{"formula": "Ag2HgSnS3Se", "sg": "Cm", "case": "+2% uniaxial strain along [010], other dimensions held", "xc": "PBEsol", "lowest zone-centre optic mode frequency (negative when imaginary) [cm^-1]": 25.55}
{"formula": "BaZnOTe", "sg": "Cmcm", "xc": "PBEsol", "lowest zone-centre optic mode frequency (negative when imaginary) [cm^-1]": -42.02, "orientationally averaged electronic relative permittivity ε_r,∞": 6.975, "n_avg (long-wavelength limit, mean over directions)": 2.641}
{"formula": "InAl3Ga3P4Sb3", "sg": "Cm", "case": "(001)-plane biaxial strain: -1.5%", "xc": "SevenNet-0+D3(BJ) (machine-learned potential)", "lowest zone-centre optic mode frequency (negative when imaginary) [cm^-1]": 30.45}
{"formula": "InBr2I", "sg": "P-1", "case": "at 2 GPa", "xc": "LDA", "lowest zone-centre optic mode frequency (negative when imaginary) [cm^-1]": 43.00}
{"formula": "ZrTe2S6", "sg": "C2/m", "case": "(001)-plane biaxial strain: -1%", "xc": "r²SCAN+D3(BJ)", "lowest zone-centre optic mode frequency (negative when imaginary) [cm^-1]": -48.74}
{"formula": "Li2SiN2", "sg": "I4/mmm", "xc": "PBEsol", "lowest zone-centre optic mode frequency (negative when imaginary) [cm^-1]": 219.8, "orientationally averaged electronic relative permittivity ε_r,∞": 4.514, "n_avg (long-wavelength limit, mean over directions)": 2.124}
{"formula": "RbCsMgBrCl3", "sg": "I4mm", "case": "+3% equibiaxial strain in (001), other strain components zero", "xc": "PBEsol", "lowest zone-centre optic mode frequency (negative when imaginary) [cm^-1]": 43.60}
{"formula": "SrNiF6", "sg": "R-3m", "case": "(11-20)-plane biaxial strain: -4.5%", "xc": "PBEsol", "lowest zone-centre optic mode frequency (negative when imaginary) [cm^-1]": -56.06, "orientationally averaged electronic relative permittivity ε_r,∞": 3.465, "n_avg (long-wavelength limit, mean over directions)": 1.861}
{"formula": "YSi2TaO8", "sg": "I-4m2", "xc": "PBEsol", "lowest zone-centre optic mode frequency (negative when imaginary) [cm^-1]": 114.8, "orientationally averaged electronic relative permittivity ε_r,∞": 4.181, "n_avg (long-wavelength limit, mean over directions)": 2.045, "double refraction (n_e − n_o)": 0.083}
{"formula": "InB3P4", "sg": "Cm", "xc": "r2SCAN", "lowest zone-centre optic mode frequency (negative when imaginary) [cm^-1]": 68.44}
{"formula": "Ta2NbAsP2", "sg": "Amm2", "case": "[001] axis strained uniaxially by -1%", "xc": "r2SCAN", "lowest zone-centre optic mode frequency (negative when imaginary) [cm^-1]": 134.7}
{"formula": "Cr3Si-type Ti3Pt", "case": "at 1.5 GPa", "xc": "HSE06", "lowest zone-centre optic mode frequency (negative when imaginary) [cm^-1]": 120.3}
{"formula": "MgSe", "sg": "P42/mnm", "case": "-0.8% biaxial strain in the (100) plane", "lab value": "unstrained MgSe (phase not stated): refractive index 2.44 (at 589 nm); unstrained MgSe (rock-salt, Fm-3m): electronic permittivity 5.95", "xc": "r²SCAN+D3(BJ)", "lowest zone-centre optic mode frequency (negative when imaginary) [cm^-1]": 25.11, "orientationally averaged electronic relative permittivity ε_r,∞": 4.087, "n_avg (long-wavelength limit, mean over directions)": 2.022}
{"formula": "BN", "sg": "Fmm2", "case": "sheared by +6.75% between the [001] and [100] axes", "xc": "rVV10", "lowest zone-centre optic mode frequency (negative when imaginary) [cm^-1]": 747.0}
{"formula": "KHTe", "sg": "P21/m", "xc": "PBEsol", "lowest zone-centre optic mode frequency (negative when imaginary) [cm^-1]": 21.33, "orientationally averaged electronic relative permittivity ε_r,∞": 3.849, "n_avg (long-wavelength limit, mean over directions)": 1.962}
{"formula": "Ba2In2O5", "sg": "P21/c", "xc": "r2SCAN", "lowest zone-centre optic mode frequency (negative when imaginary) [cm^-1]": -91.63}
{"formula": "Zn5NiO6", "sg": "C2/m", "case": "sheared by +1.5% between the [100] and [010] axes", "xc": "PET-OMat-S (machine-learned potential)", "lowest zone-centre optic mode frequency (negative when imaginary) [cm^-1]": 123.0}
{"formula": "K2CaHfS4", "sg": "P2/m", "xc": "HSE06", "lowest zone-centre optic mode frequency (negative when imaginary) [cm^-1]": 66.29}
{"formula": "YScZn4", "sg": "C2/m", "xc": "PBEsol", "lowest zone-centre optic mode frequency (negative when imaginary) [cm^-1]": 55.45}
{"formula": "TaW4", "sg": "R-3m", "case": "(11-20)-plane biaxial strain: +1%", "xc": "PET-OMAD-S (machine-learned potential)", "lowest zone-centre optic mode frequency (negative when imaginary) [cm^-1]": 147.9}
{"formula": "Cs2AlH5", "sg": "P4/mmm", "xc": "r2SCAN", "lowest zone-centre optic mode frequency (negative when imaginary) [cm^-1]": 53.67, "orientationally averaged electronic relative permittivity ε_r,∞": 3.020, "n_avg (long-wavelength limit, mean over directions)": 1.738, "double refraction (n_e − n_o)": 0.113}
{"formula": "SnWMoS6", "sg": "Cm", "xc": "MACE-MPA-0+D3(BJ) (machine-learned potential)", "lowest zone-centre optic mode frequency (negative when imaginary) [cm^-1]": 44.33}
{"formula": "MnBeGeSiAs4", "sg": "I-4", "xc": "SevenNet-0 (machine-learned potential)", "lowest zone-centre optic mode frequency (negative when imaginary) [cm^-1]": 72.38}
{"formula": "Sr4SnTe5", "sg": "R-3m", "xc": "r2SCAN", "lowest zone-centre optic mode frequency (negative when imaginary) [cm^-1]": 32.41}